DFT results

pristine C54-TiSi2(001), MoO2Cl2 adsorbed on a full inhibitor layer of aniline (bound by aniline → C6H6N* + H*; 4.5 per nm²), less one molecule per cell,, in-plane cell area 1.57 nm²
functional: r²SCAN+rVV10
remark: not checked against measurements; the slab has a lower form
adsorption energy for molecular (undissociated) adsorption, negative if favourable: -1.12 eV

Cu(111) (clean surface), (cyclopentadienyl)tris(dimethylamido)hafnium adsorbed on a full inhibitor layer of aniline (bound by aniline → C6H6N* + ½ H2; 5.4 per nm²), in-plane cell area 1.48 nm²
functional: r²SCAN+rVV10
remark: not checked against measurements
adsorption energy for molecular (undissociated) adsorption, negative if favourable: -0.64 eV

a-SiO2 with an OH site density of 4.1 sites/nm², (cyclopentadienyl)tris(dimethylamido)hafnium adsorbed on a full inhibitor layer of 2,2,6,6-tetramethyl-3,5-heptanedione (enol) (bound by Hthd + OH* → C11H19O2* + H2O; 1.4 per nm²), 1.45 nm² periodic slab, gas held at 10 Pa
functional: transition-state theory on HSE06-D3(BJ)//r²SCAN+rVV10
remark: not checked against measurements; one patch of a glass that a learned potential made; the reference layer relaxed to a lower form; the slab has a lower form; with estimated vibrations
log10(equilibrium coverage) of the molecularly adsorbed species at 250 °C, as a fraction of sites and with reactions neglected: -7.2

beta-Si3N4 (space group P63/m), Cr on Si's site, net spin 3 μB at charge -1 and 4 μB at charge -2
functional: r²SCAN
configuration-coordinate difference ΔQ between the q = -1 and q = -2 equilibrium geometries: 1.21 amu^½ Å
largest single-atom relaxation between charge states -1 and -2: 0.13 angstrom

4H-SiC (space group P63mc), interstitial Ir, net spin 0 μB at charge +3 and 1 μB at charge +2
functional: HSE06
remark: one charge is never the lowest (negative U); such values missed their lab check
PL band width W(0 K) for hole capture by the +2 state: 0.43 eV

clean (110)-oriented RuAl surface, O atom (bonded to N, and to Ru of the surface) of intact adsorbed N2O, surface coverage 1.00 nm⁻²
functional: RPBE ΔSCF on r²SCAN+rVV10 geometries
remark: its lab check passed, but had no case like this; at best metastable, as a reacted form is lower
O 1s core-level binding energy relative to E_F (calibrated against one experimental peak): 530.30 eV

splitting of surface-bound SiHF into surface-bound SiF and one hydrogen adatom on the molybdenum/silicon-terminated (110) face of tetragonal MoSi2
functional: r²SCAN+rVV10//rev-vdW-DF2
remark: not checked against measurements
energy of reaction with all species adsorbed separately: 0.20 eV

the reaction SiI2OCH3* → SiIOCH3* + I* on Si-terminated NbSi2(10-12)
functional: harmonic transition-state theory on optB88-vdW//rev-vdW-DF2
remark: the same calculation in rev-vdW-DF2 missed its lab check on barriers; the surface itself rearranges
lg(k_rev/s⁻¹) at 300 °C, site-normalised, unit coverages: 8.3

baddeleyite-type hafnium oxide, substitutional Si on the Hf site, N↑ − N↓ equivalent to 0 μB at q = 0 and 1 μB at q = -1, higher-lying local minimum at q = 0
functional: HISS
remark: the host also self-traps holes; such values missed their lab check
vertical emission energy for radiative capture of a hole by the defect in charge state -1: 3.01 eV

adsorbate-free Si(100) with buckled Si-Si dimers in a p(2×2) arrangement, surface Si atom (bonded to 3 Si, and to Hf of the adsorbate; 0.2 Å below the adsorbate-free surface's top heavy atom; one of 2 alike) beside reacted HfCl4 (split into Cl2Hf (on Si) and 2 × Cl (on Si)), surface coverage 0.85 nm⁻²
functional: r²SCAN on r²SCAN+rVV10 geometries
remark: other products may be lower
Si Bader charge (ground state): -0.29 e
final-state partial charge on Si from Bader analysis, including the charge of the core hole: -1.30 e
max–min spread in initial-state Si 2p3/2 chemical shifts among like atoms: 0.09 eV

zinc blende GaN with Ca on 8.33% of the cation sites and Hf on 8.33% of the cation sites, stress-free, one quasi-random Ga40Ca4Hf4N48 cell
functional: LDA
remark: not checked against measurements
lattice parameter a: 4.548 angstrom

Si-substituted Pca2₁ ZrO2, 6.25% of cation sites, -2% biaxially strained (001) film, disorder represented by a single Zr30Si2O64 SQS, concerted polarization flip along the tetragonal pathway
functional: HSE06 on r²SCAN+rVV10 geometries
remark: not checked against measurements; the path passes a structure below both polar states
switching barrier E_b: 28.3 meV per formula unit

gas-phase reaction W(OH)5 → W(OH)4 + OH
functional: PBE0-D3(BJ)
remark: not checked against measurements
BDE_298: 396.8 kJ mol⁻¹
reaction entropy change at 298 K, 1 bar: 150 J/(mol K)

gaseous (cyclopentadienyl)indium (InCp), In atom (bonded to 5 C), single molecule in vacuum
functional: r²SCAN+rVV10
bonded In–C distance: 2.61 angstrom

gaseous InH3, name: indium trihydride
functional: ωB97X-D3(BJ)
In–H interatomic distance (central atom to ligand): 1.719 angstrom
H-In-H bond angle: 120 °

process Mo(NH2)Cl5(a) → Mo(HCl)(NH)Cl4(a) on a β-Mo2N(001) slab terminated by Mo/N
functional: rev-vdW-DF2
remark: this method missed its lab check; only an estimate, as no saddle converged; further bonds break past the saddle
E_a from the adsorbed reactant: 1.15 eV